ordered Cd0.5Hg0.25Zn0.25Te [Cm], +3% shear strain between [001] and [010] / r2SCAN / calculated direct band gap 0.687 eV